First-principles data

Crystal & Symmetry & System & Theory & Remark & ΔEf [eV] \\
\hline
Pt2Pd13 & P-1 & neutral Pd vacancy (site 1 of 7), 30-atom cell, Pd-rich & DFT-HSE06 & doubtful: it includes the strain energy of another functional's geometry & 1.21 \\
hexagonal ScRuGa & P-62m & neutral scandium-on-ruthenium antisite defect, 27-atom cell, from the pure elements & r2SCAN+SOC & doubtful: it includes the strain energy of another functional's geometry & 0.90 \\
tetragonal LaRuIn5 & P4/mmm & neutral ruthenium self-interstitial, 28-atom cell, from the pure elements & optB88-vdW & doubtful: it includes the strain energy of another functional's geometry & 1.22 \\
Ti2AlSn & P4/mmm & neutral Al interstitial, 32-atom cell, from the pure elements & r2SCAN-L & doubtful: it includes the strain energy of another functional's geometry & 3.20 \\
Zr3W3Al2C4 & P3m1 & neutral W-on-Zr antisite (site 3 of 3), 48-atom cell, from the pure elements & DFT-PBEsol & - & 2.48 \\
tetragonal Co9B2Si4 & I-42m & neutral vacant silicon site, 30-atom cell, from the pure elements & DFT-PBEsol & - & 3.42 \\
trigonal LiBaInCl6 & P312 & neutral chlorine self-interstitial, 27-atom cell, from the pure elements & WC & doubtful: it includes the strain energy of another functional's geometry & 0.35 \\
trigonal NaHgBiF6 & P3 & neutral hydrogen interstitial defect, 27-atom cell, from the pure elements & DFT-r2SCAN & - & 0.95 \\